Computed values

r2SCAN+rVV10 run on Rb2SnSi3O9 (P63/m) finished: total magnetic moment per atom = 0.00 μB/atom